Compound	Space group	System	Functional	Remark	Result
Li4SrSe2Br2	P4/mmm	-	PET-OMAD-S (machine-learned potential)	-	single-crystal elastic constant C44 3.77 GPa
La2ZnSiO6	P4/mmm	-	optB88-vdW	doubtful: it includes the strain energy of another functional's geometry	enthalpy of formation -3.18 eV atom⁻¹
Sc3Al2InN6	P1	ordered P1 structure	LAK	-	direction-averaged hole mass m_h (harmonic mean) 0.648 m_e
zincblende Si0.5Sn0.5	-	-	DFT-LDA	-	relative energy vs. the C222 polymorph -169.1 meV per atom
ordered GaP0.25As0.75	I-42m	-	MACE-MPA-0 (machine-learned potential)	-	enthalpy of formation -0.38 eV atom⁻¹
ordered Hg0.5Zn0.5S	P2	-	DFT (PBEsol)	-	direction-averaged hole mass m_h (harmonic mean) 0.761 m_e
Ga2NP	P-6m2	on the lattice of Al2NP	optB88-vdW	doubtful	D(E) averaged from about 0.2 eV below to about 0.2 eV above E_F 0.083 states/eV per atom
Sr2Ni2In	C2/c	-	DFT (PBE)	-	largest on-site spin moment 0.000 μ_B
ordered W0.75Mo0.25O3	Pmm2	under biaxial strain of -4.5% in the (001) plane	DFT (PBEsol)	doubtful	E_strain 72.68 meV per atom
ordered Ni3Ge0.5Si0.5	P4/mmm	under biaxial strain of +1% in the (001) plane	DFT (PBEsol)	-	lattice parameter a 3.529 Å; c 6.915 Å; calculated density 8.733 g cm⁻³; average nearest-neighbor distance 2.453 Å; minimum first-shell distance around Si 2.439 Å; maximum distance from Si to its first-shell neighbors 2.495 Å
HfMoN2	P4/nmm	-	DFT (PBE)	-	cell volume per atom 10.9 Å^3/atom
HfTi2Ni2Si3	Pm	-	DFT (PBEsol)	-	cell volume per atom 14.1 Å^3/atom
Sc2YN3	I4/mmm	under biaxial strain of +0.8% in the (001) plane	PET-OMat-S (machine-learned potential)	-	E_strain 1.860 meV per atom; average of the two in-plane principal stresses (tension taken as positive) 2.881 GPa
Hf2ZrTiSi4	Pmm2	-	PET-OMat-S (machine-learned potential)	-	enthalpy of formation -0.49 eV atom⁻¹
TaWS2Se2	P3m1	under biaxial strain of -2.4% in the (0001) plane	r2SCAN meta-GGA	-	D(E) averaged from about 0.2 eV below to about 0.2 eV above E_F 0.416 states/eV per atom
CdAl2SnO6	P-3m1	-	MACE-MPA-0+D3(BJ) (machine-learned potential)	-	lowest optical phonon frequency at Γ (imaginary shown as negative) 64.05 1/cm